DFT results

r2SCAN run on AgC₃O₅N₅ (P2₁/c) finished: density = 2.73 g/cm³, energy above competing phases = 906 meV/atom, cohesive energy = 4.39 eV/atom
r²SCANh run on LiCu15Zn8Ge8S32 (P-4) finished: calculated band gap = 1.59 eV
r2SCAN run on Mn₂AlSi (I4/mmm) finished: density = 5.31 g/cm³, states at Fermi level = 0.61 per eV per atom
PBEsol run on Mn₂FeSi(331) surface (F4̄3m) finished: surface energy = 3.14 J/m²
a hydrogen-like model (on r²SCAN's band mass) run on PdSe2 (C2/c), interstitial Ag (remark: a hydrogen-like estimate) finished: defect's donor level, below the conduction-band bottom = 0.01 eV, defect's deepest level, from the nearer band edge = 0.01 eV
r²SCAN+rVV10 run on Zn₄Te₃S (Pmm2) finished: volume = 25.7 Å³ per atom
r2SCAN run on LaRhGe₂ (Cmcm) finished: bulk modulus = 107 GPa
r²SCAN+rVV10 run on Y₅PS₄ (I4/m) finished: density = 4.71 g/cm³, energy above competing phases = 1 meV/atom, cohesive energy = 6.02 eV/atom, states at Fermi level = 0.42 per eV per atom
HSE06 run on CdGaBO₄ (I4̄) finished: volume = 11.8 Å³ per atom
DD-r²SCANH with spin-orbit coupling run on zinc-blende CdSe (F4̄3m) finished: calculated band gap = 1.74 eV; vs experimental value: band gap 1.7 eV (zincblende, 300 K)
the study of a defect in DD-RSH-CAM (with r²SCAN's lattice and size correction) run on Cd₃ZnTe₄ (I4̄2m), Hᵢ finished: defect's donor level by DD-RSH-CAM, below the conduction-band bottom = 0.63 eV, defect's acceptor level by DD-RSH-CAM, above the valence-band top = 1.42 eV, defect's deepest level by DD-RSH-CAM, from the nearer band edge = 0.63 eV, formation energy of interstitial H⁺ at the valence-band top, from H2 gas, by DD-RSH-CAM = 0.87 eV
HSE06 run on BaGa₂SiS₆ (P1) finished: calculated least direct gap = 3.97 eV, calculated band gap with spin-orbit coupling = 3.84 eV; vs experimental value: BaGa2SiS6 (trigonal, R3): band gap 3.75 eV